Formula, Symmetry, System, Theory, Binding energy relative to the valence band maximum [eV]
CaV2O4, "P21/c, monoclinic", O 1s photoelectron line, DFT-HSE06, 528.26